First-principles data

tetragonal Cu3Ag in #129 | DFT-r2SCAN | minimum Cu–Cu interatomic distance: 2.47 angstrom | dNN(Cu–Ag): 2.71 angstrom
trigonal K3Ag2MnCl9 in #164 | r2SCAN+U+rVV10 | dNN(Mn–Cl): 2.43 angstrom | dNN(Ag–Cl): 2.52 angstrom | dNN(K–Cl): 3.49 angstrom
monoclinic K2Na2ThSe4 in #12 | r2SCAN+rVV10 | dNN(Na–Se): 2.84 angstrom | dNN(Th–Se): 2.89 angstrom | dNN(K–Se): 3.22 angstrom
tetragonal Ca4Pd3Bi8 in #115 | r2SCAN+rVV10 | dNN(Pd–Bi): 2.71 angstrom | dNN(Ca–Pd): 3.14 angstrom | minimum Bi–Bi interatomic distance: 3.27 angstrom
tetragonal Ca2CuAuN in #123 | DFT-r2SCAN | dNN(Cu–N): 1.87 angstrom | dNN(Ca–N): 2.48 angstrom | dNN(Ca–Au): 3.10 angstrom
rhombohedral BaP2TeS8 in #148 | DFT-r2SCAN | dNN(P–S): 1.99 angstrom | dNN(Te–S): 2.70 angstrom | dNN(Ba–S): 3.46 angstrom
La5Ru2Au in I4/mcm | DFT-r2SCAN | dNN(La–Ru): 2.85 angstrom | dNN(La–Au): 3.38 angstrom
Ti5VN6 in C2/m | DFT-r2SCAN | dNN(Ti–N): 2.09 angstrom | dNN(V–N): 2.11 angstrom